{"compound": "amorphous gallium zinc oxide with an atomic Ga:Zn ratio of 1:5", "system": "O atom (bonded to 1 Ga and 3 Zn; 2.49 Å from the defect) at interstitial H (charge -1; as H on metal; nearest metals Zn at 1.6 Å, Zn at 1.7 Å, Zn at 2.7 Å, Zn at 2.9 Å and Zn at 3.0 Å)", "method": "LAK on r²SCAN geometries", "remark": "such values missed their lab check; a learned potential made the glass; usually not the lowest form at this charge; includes a lasting rearrangement of the glass", "quadrupole coupling C_Q of ¹⁷O [MHz]": -2.79}
{"compound": "amorphous gallium zinc oxide with an atomic Ga:Zn ratio of 5:1", "system": "O atom (bonded to 3 Ga at 1.83 to 1.89 Å) (the lower in coupling of 2 such), no defects, quench #8", "method": "r²SCAN with semicore states", "remark": "such values missed their lab check; a learned potential made the glass", "quadrupole coupling C_Q of ¹⁷O [MHz]": 6.14}
{"compound": "amorphous multicomponent oxide with In, Ga and Zn cations in a mole ratio of 1:2:1", "system": "O atom (bonded to 2 Ga and 1 Zn; 3.94 Å from the defect) at an O vacancy holding two H (charge +2; as one H on metal and a hydroxyl; the missing O was bonded to 2 Ga and 1 Zn; nearest metals Ga at 1.6 Å, Zn at 2.7 Å, Ga at 2.8 Å, Ga at 2.8 Å and Ga at 3.1 Å)", "method": "HSE06 on r²SCAN geometries", "remark": "such values missed their lab check; a learned potential made the glass", "quadrupole coupling C_Q of ¹⁷O [MHz]": 4.63}
{"compound": "amorphous indium gallium oxide with an atomic In:Ga ratio of 1:1", "system": "O atom (bonded to 1 In and 2 Ga; 3.00 Å from the defect) at interstitial H (charge -1; as H on metal; nearest metals Ga at 1.7 Å, In at 1.9 Å, Ga at 2.9 Å, Ga at 3.0 Å and In at 3.5 Å)", "method": "DFT (r2SCAN)", "remark": "such values missed their lab check; a learned potential made the glass; usually not the lowest form at this charge", "quadrupole coupling C_Q of ¹⁷O [MHz]": 5.21, "field-gradient asymmetry η": 0.42}
{"compound": "amorphous Ga-Zn oxide (Ga:Zn = 1:1)", "system": "O atom (bonded to 2 Ga and 2 Zn; 3.50 Å from the defect) at an O vacancy holding two H (charge +2; as one H on metal and a hydroxyl; the missing O was bonded to 2 Ga and 1 Zn; nearest metals Ga at 1.7 Å, Ga at 1.9 Å, Zn at 2.3 Å, Zn at 2.7 Å and Ga at 3.4 Å)", "method": "HSE06 on r²SCAN geometries", "remark": "such values missed their lab check; a learned potential made the glass", "quadrupole coupling C_Q of ¹⁷O [MHz]": -3.04}
{"compound": "amorphous multicomponent oxide with In, Ga and Zn cations in a mole ratio of 5:1:3", "system": "O atom (bonded to 3 In and 1 Zn; 2.53 Å from the defect) at an O vacancy (charge 0; the missing O was bonded to 3 In and 1 Zn; nearest metals Zn at 1.7 Å, In at 2.0 Å, In at 2.2 Å, In at 2.8 Å and Zn at 3.0 Å)", "method": "LAK on r²SCAN geometries", "remark": "such values missed their lab check; a learned potential made the glass; it may ionize in a larger cell", "quadrupole coupling C_Q of ¹⁷O [MHz]": -2.52}
{"compound": "amorphous gallium zinc oxide with an atomic Ga:Zn ratio of 1:2", "system": "O atom (bonded to 1 Ga and 3 Zn; 2.99 Å from the defect) at an O vacancy holding two H (charge +2; as one H on metal and a hydroxyl; the missing O was bonded to 1 Ga and 3 Zn; nearest metals Zn at 1.7 Å, Zn at 2.0 Å, Zn at 2.9 Å, Ga at 3.0 Å and Zn at 3.1 Å)", "method": "HSE06 on r²SCAN geometries", "remark": "such values missed their lab check; a learned potential made the glass; includes a lasting rearrangement of the glass; the sign means little, as η is near 1", "quadrupole coupling C_Q of ¹⁷O [MHz]": -3.64}
{"compound": "amorphous In-Ga-Zn oxide (In:Ga:Zn = 3:2:1)", "system": "O atom (of a hydroxyl; neighbours Ga at 1.99 Å (which has 5 O), Ga at 2.04 Å (6 O); H at 0.984 Å; 0.98 Å from the defect) at interstitial H (charge -1; as a hydroxyl; nearest metals Zn at 2.4 Å, Ga at 2.4 Å, Ga at 2.5 Å, Ga at 2.7 Å and In at 2.9 Å)", "method": "LAK on r²SCAN geometries", "remark": "such values missed their lab check; a learned potential made the glass; metals trap two of the electrons, and in HSE06 such forms are almost never as stable as charge +1; includes a lasting rearrangement of the glass", "quadrupole coupling C_Q of ¹⁷O [MHz]": -5.80, "field-gradient asymmetry η": 0.45}
{"compound": "amorphous indium gallium oxide with an atomic In:Ga ratio of 1:5", "system": "O atom (bonded to 3 Ga; 2.53 Å from the defect) at an O vacancy holding one H (charge -1; as H on metal; the missing O was bonded to 3 Ga; nearest metals Ga at 1.6 Å, Ga at 1.8 Å, Ga at 2.5 Å, Ga at 3.4 Å and Ga at 3.6 Å)", "method": "DFT (r2SCAN)", "remark": "such values missed their lab check; a learned potential made the glass; metals trap two of the electrons, and in HSE06 such forms are almost never as stable as charge +1", "quadrupole coupling C_Q of ¹⁷O [MHz]": 5.70, "field-gradient asymmetry η": 0.24}
{"compound": "amorphous multicomponent oxide with In, Ga and Zn cations in a mole ratio of 2:1:3", "system": "O atom (bonded to 1 In, 1 Ga and 1 Zn; 3.72 Å from the defect) at interstitial H (charge -1; as a hydroxyl; nearest metals In at 2.5 Å, In at 2.5 Å, Zn at 2.9 Å, In at 2.9 Å and Zn at 3.0 Å)", "method": "DFT (r2SCAN)", "remark": "such values missed their lab check; a learned potential made the glass; metals trap two of the electrons, and in HSE06 such forms are almost never as stable as charge +1; includes a lasting rearrangement of the glass", "quadrupole coupling C_Q of ¹⁷O [MHz]": 4.12, "field-gradient asymmetry η": 0.49}
{"compound": "amorphous InGaZnO4 of low density (5.24 g/cm³)", "system": "O atom (bonded to 2 In, 1 Ga and 1 Zn; 2.78 Å from the defect) at an O vacancy holding one H (charge -1; as H on metal; the missing O was bonded to 1 In, 1 Ga and 1 Zn; nearest metals Ga at 1.5 Å, Zn at 1.7 Å, In at 2.3 Å, Zn at 3.0 Å and Zn at 3.3 Å)", "method": "DFT (r2SCAN)", "remark": "such values missed their lab check; a learned potential made the glass; it may ionize in a larger cell; metals trap two of the electrons, and in HSE06 such forms are almost never as stable as charge +1", "quadrupole coupling C_Q of ¹⁷O [MHz]": 3.70, "field-gradient asymmetry η": 0.35}
{"compound": "amorphous indium zinc oxide with an atomic In:Zn ratio of 2:1", "system": "O atom (bonded to 3 In and 1 Zn; 3.70 Å from the defect) at interstitial H (charge +1; as a hydroxyl; nearest metals Zn at 2.5 Å, In at 2.6 Å, In at 2.6 Å, Zn at 2.7 Å and In at 2.8 Å)", "method": "LAK on r²SCAN geometries", "remark": "such values missed their lab check; a learned potential made the glass; the sign means little, as η is near 1", "quadrupole coupling C_Q of ¹⁷O [MHz]": -1.54}
{"compound": "amorphous multicomponent oxide with In, Ga and Zn cations in a mole ratio of 1:1:4", "system": "O atom (of a hydroxyl; neighbours Zn at 2.04 Å (which has 4 O), Zn at 2.16 Å (6 O), Zn at 2.19 Å (4 O); H at 0.964 Å; 0.96 Å from the defect) at interstitial H (charge -1; as a hydroxyl; nearest metals Zn at 2.5 Å, Zn at 2.7 Å, Zn at 2.8 Å, Zn at 2.8 Å and Ga at 3.0 Å)", "method": "DFT (r2SCAN)", "remark": "such values missed their lab check; a learned potential made the glass; metals trap two of the electrons, and in HSE06 such forms are almost never as stable as charge +1", "quadrupole coupling C_Q of ¹⁷O [MHz]": -7.74, "field-gradient asymmetry η": 0.45}
{"compound": "amorphous multicomponent oxide with In, Ga and Zn cations in a mole ratio of 1:3:2", "system": "O atom (bonded to 1 Ga and 2 Zn; to 1 In, 1 Ga and 2 Zn without the defect; 2.88 Å from the defect) at an O vacancy (charge 0; the missing O was bonded to 1 In, 1 Ga and 2 Zn; nearest metals In at 1.5 Å, Zn at 1.8 Å, Ga at 2.0 Å, Zn at 2.5 Å and Ga at 3.6 Å)", "method": "LAK on r²SCAN geometries", "remark": "such values missed their lab check; a learned potential made the glass; the sign means little, as η is near 1", "quadrupole coupling C_Q of ¹⁷O [MHz]": 2.69}
{"compound": "amorphous multicomponent oxide with In, Ga and Zn cations in a mole ratio of 2:1:1", "system": "O atom (neighbours Ga at 1.87 Å (which has 4 O), In at 2.14 Å (6 O), In at 2.24 Å (5 O), In at 2.32 Å (4 O); 2.65 Å from the defect) at an O vacancy with one H 2.9 Å away (charge -1; as H on metal; the missing O was bonded to 2 In, 1 Ga and 1 Zn; the metals nearest to the vacant site are Ga at 1.6 Å, In at 1.9 Å, Zn at 2.3 Å, In at 2.3 Å and Zn at 3.0 Å)", "method": "HSE06 on r²SCAN geometries", "remark": "such values missed their lab check; a learned potential made the glass; it may ionize in a larger cell; metals trap two of the electrons, and in HSE06 such forms are almost never as stable as charge +1", "quadrupole coupling C_Q of ¹⁷O [MHz]": -2.44, "field-gradient asymmetry η": 0.80}
{"compound": "amorphous multicomponent oxide with In, Ga and Zn cations in a mole ratio of 4:1:1", "system": "O atom (bonded to 4 In; 3.04 Å from the defect) at an O vacancy (charge 0; the missing O was bonded to 4 In; nearest metals In at 1.8 Å, In at 2.1 Å, In at 2.2 Å, In at 2.8 Å and In at 3.5 Å)", "method": "LAK on r²SCAN geometries", "remark": "such values missed their lab check; a learned potential made the glass; includes a lasting rearrangement of the glass", "quadrupole coupling C_Q of ¹⁷O [MHz]": 1.79}
{"compound": "amorphous multicomponent oxide with In, Ga and Zn cations in a mole ratio of 5:1:6", "system": "O atom (bonded to 3 In and 1 Zn; 2.66 Å from the defect) at an O vacancy with one H 3.2 Å away (charge -1; as H on metal; the missing O was bonded to 1 In, 1 Ga and 1 Zn; the metals nearest to the vacant site are In at 1.7 Å, In at 2.0 Å, In at 2.3 Å, Zn at 2.3 Å and Zn at 3.7 Å)", "method": "LAK on r²SCAN geometries", "remark": "such values missed their lab check; a learned potential made the glass; the structure isn't a minimum in HSE06; metals trap two of the electrons, and in HSE06 such forms are almost never as stable as charge +1", "quadrupole coupling C_Q of ¹⁷O [MHz]": 2.30}
{"compound": "amorphous indium gallium oxide with an atomic In:Ga ratio of 2:1", "system": "O atom (bonded to 2 In and 1 Ga at 1.85 to 2.08 Å), no defects, quench #3", "method": "r²SCAN with semicore states", "remark": "such values missed their lab check; a learned potential made the glass", "quadrupole coupling C_Q of ¹⁷O [MHz]": 5.31}
{"compound": "amorphous multicomponent oxide with In, Ga and Zn cations in a mole ratio of 1:3:6", "system": "O atom (bonded to 1 Ga and 3 Zn; 3.48 Å from the defect) at an O vacancy holding one H (charge -1; as H on metal; the missing O was bonded to 4 Zn; nearest metals Zn at 1.6 Å, Zn at 1.8 Å, Zn at 1.8 Å, Zn at 2.3 Å and Zn at 3.1 Å)", "method": "DFT (r2SCAN)", "remark": "such values missed their lab check; a learned potential made the glass; metals trap two of the electrons, and in HSE06 such forms are almost never as stable as charge +1; the sign means little, as η is near 1", "quadrupole coupling C_Q of ¹⁷O [MHz]": 1.76, "field-gradient asymmetry η": 0.91}
{"compound": "amorphous multicomponent oxide with In, Ga and Zn cations in a mole ratio of 2:1:2", "system": "O atom (bonded to 1 In, 1 Ga and 1 Zn; to 1 In, 1 Ga and 2 Zn without the defect; 2.48 Å from the defect) at an O vacancy holding one H (charge -1; as H on metal; the missing O was bonded to 1 In, 1 Ga and 1 Zn; nearest metals Ga at 1.5 Å, Zn at 1.9 Å, In at 2.0 Å, Zn at 3.4 Å and Zn at 3.7 Å)", "method": "DFT (r2SCAN)", "remark": "such values missed their lab check; a learned potential made the glass; it may ionize in a larger cell; metals trap two of the electrons, and in HSE06 such forms are almost never as stable as charge +1", "quadrupole coupling C_Q of ¹⁷O [MHz]": 4.20, "field-gradient asymmetry η": 0.35}
{"compound": "amorphous multicomponent oxide with In, Ga and Zn cations in a mole ratio of 1:4:1", "system": "O atom (bonded to 1 In, 2 Ga and 1 Zn at 1.85 to 2.22 Å), no defects, quench #5", "method": "LAK on r²SCAN geometries", "remark": "such values missed their lab check; a learned potential made the glass", "quadrupole coupling C_Q of ¹⁷O [MHz]": 3.10}
{"compound": "amorphous indium gallium oxide with an atomic In:Ga ratio of 3:1", "system": "O atom (bonded to 2 In and 2 Ga; 3.80 Å from the defect) at interstitial H (charge +1; as a hydroxyl; nearest metals In at 2.5 Å, In at 2.7 Å, In at 2.9 Å, In at 3.2 Å and In at 3.3 Å)", "method": "DFT (r2SCAN)", "remark": "such values missed their lab check; a learned potential made the glass", "quadrupole coupling C_Q of ¹⁷O [MHz]": 3.32, "field-gradient asymmetry η": 0.35}
{"compound": "amorphous indium zinc oxide with an atomic In:Zn ratio of 5:1", "system": "O atom (bonded to 3 In and 1 Zn; 2.68 Å from the defect) at interstitial H (charge +1; as a hydroxyl; nearest metals Zn at 2.5 Å, In at 2.6 Å, In at 2.7 Å, In at 2.9 Å and In at 3.1 Å)", "method": "HSE06 on r²SCAN geometries", "remark": "such values missed their lab check; a learned potential made the glass", "quadrupole coupling C_Q of ¹⁷O [MHz]": -1.32}
{"compound": "amorphous In-Ga oxide (In:Ga = 1:2)", "system": "O atom (bonded to 1 In and 3 Ga at 1.91 to 2.16 Å), defect-free, quenched sample 7", "method": "r²SCAN with semicore states", "remark": "such values missed their lab check; a learned potential made the glass", "quadrupole coupling C_Q of ¹⁷O [MHz]": -3.39}
{"compound": "amorphous multicomponent oxide with In, Ga and Zn cations in a mole ratio of 10:1:1", "system": "O atom (bonded to 2 In and 1 Ga; 2.75 Å from the defect) at interstitial H (charge +1; as a hydroxyl; nearest metals Zn at 2.5 Å, In at 2.7 Å, In at 2.8 Å, In at 2.8 Å and In at 3.4 Å)", "method": "HSE06 on r²SCAN geometries", "remark": "such values missed their lab check; a learned potential made the glass", "quadrupole coupling C_Q of ¹⁷O [MHz]": 5.10}
{"compound": "amorphous indium zinc oxide with an atomic In:Zn ratio of 1:5", "system": "O atom (bonded to 4 Zn at 1.93 to 2.09 Å), no defects, quench #5", "method": "LAK on r²SCAN geometries", "remark": "such values missed their lab check; a learned potential made the glass", "quadrupole coupling C_Q of ¹⁷O [MHz]": -2.45}
{"compound": "amorphous multicomponent oxide with In, Ga and Zn cations in a mole ratio of 3:1:2", "system": "O atom (bonded to 3 In and 1 Ga; 2.69 Å from the defect) at an O vacancy with one H 2.1 Å away (charge -1; as H on metal; the missing O was bonded to 3 In; the metals nearest to the vacant site are In at 1.8 Å, In at 2.1 Å, In at 2.5 Å, In at 3.7 Å and In at 3.7 Å)", "method": "DFT (r2SCAN)", "remark": "such values missed their lab check; a learned potential made the glass; the structure isn't a minimum in HSE06; it may ionize in a larger cell; metals trap two of the electrons, and in HSE06 such forms are almost never as stable as charge +1", "quadrupole coupling C_Q of ¹⁷O [MHz]": 2.72, "field-gradient asymmetry η": 0.69}
{"compound": "amorphous multicomponent oxide with In, Ga and Zn cations in a mole ratio of 1:1:2", "system": "O atom (bonded to 2 Ga and 1 Zn; to 1 Ga and 2 Zn without the defect; 2.66 Å from the defect) at an O vacancy with one H 4.3 Å away (charge -1; as H on metal; the missing O was bonded to 2 In and 2 Zn; the metals nearest to the vacant site are In at 1.7 Å, Zn at 1.9 Å, Zn at 2.0 Å, Zn at 2.6 Å and Zn at 3.3 Å)", "method": "DFT (r2SCAN)", "remark": "such values missed their lab check; a learned potential made the glass; it may ionize in a larger cell; metals trap two of the electrons, and in HSE06 such forms are almost never as stable as charge +1; includes a lasting rearrangement of the glass; the sign means little, as η is near 1", "quadrupole coupling C_Q of ¹⁷O [MHz]": 4.42, "field-gradient asymmetry η": 0.92}
{"compound": "amorphous multicomponent oxide with In, Ga and Zn cations in a mole ratio of 2:3:1", "system": "O atom (bonded to 1 In and 2 Ga at 1.87 to 2.11 Å), no defects, quench #3", "method": "LAK on r²SCAN geometries", "remark": "such values missed their lab check; a learned potential made the glass", "quadrupole coupling C_Q of ¹⁷O [MHz]": 5.54}
{"compound": "amorphous indium zinc oxide with an atomic In:Zn ratio of 1:2", "system": "O atom (bonded to 4 Zn; 3.71 Å from the defect) at interstitial H (charge -1; as a hydroxyl; nearest metals Zn at 2.2 Å, Zn at 2.2 Å, Zn at 2.6 Å, In at 2.7 Å and In at 2.9 Å)", "method": "LAK on r²SCAN geometries", "remark": "such values missed their lab check; a learned potential made the glass; it may ionize in a larger cell; metals trap two of the electrons, and in HSE06 such forms are almost never as stable as charge +1", "quadrupole coupling C_Q of ¹⁷O [MHz]": 1.82}
{"compound": "amorphous gallium zinc oxide with an atomic Ga:Zn ratio of 2:1", "system": "O atom (bonded to 3 Ga; to 3 Ga and 1 Zn without the defect; 3.39 Å from the defect) at interstitial H (charge +1; as a hydroxyl; nearest metals Ga at 2.4 Å, Ga at 2.4 Å, Ga at 2.6 Å, Ga at 2.9 Å and Ga at 2.9 Å)", "method": "HSE06 on r²SCAN geometries", "remark": "such values missed their lab check; a learned potential made the glass; includes a lasting rearrangement of the glass", "quadrupole coupling C_Q of ¹⁷O [MHz]": 4.82}
{"compound": "amorphous Ga2O3", "system": "O atom (of a hydroxyl; neighbours Ga at 1.88 Å (which has 4 O), Ga at 1.94 Å (5 O); H at 0.976 Å; 0.98 Å from the defect) at interstitial H (charge +1; as a hydroxyl; nearest metals Ga at 2.5 Å, Ga at 2.5 Å, Ga at 2.8 Å, Ga at 2.9 Å and Ga at 3.2 Å)", "method": "LAK on r²SCAN geometries", "remark": "such values missed their lab check; a learned potential made the glass; includes a lasting rearrangement of the glass; the sign means little, as η is near 1", "quadrupole coupling C_Q of ¹⁷O [MHz]": -6.49, "field-gradient asymmetry η": 0.84}